Formula; Space group; Case; Method; Result
C₂₀H₂₀MnN₂O₈; #2; -; r2SCAN+rVV10; "elastic constant (C24) -0.4 GPa; elastic constant (C25) 0.0 GPa; elastic constant (C26) -1.3 GPa; elastic constant (C34) 24.4 GPa; elastic constant (C35) -8.9 GPa; elastic constant (C36) -4.6 GPa"
IrPdSb₆; #12; Mössbauer signal from 193Ir nuclei; r2SCAN+rVV10; isomer shift against Ir metal (Ir) -0.40 mm/s
C₁₃H₉ClN₄OS; #2; -; r2SCAN+rVV10; volume 10.5 Å³/atom
Cs₂LaAcO₄; #10; -; r2SCAN meta-GGA; r2SCAN gap without the coupling 2.76 eV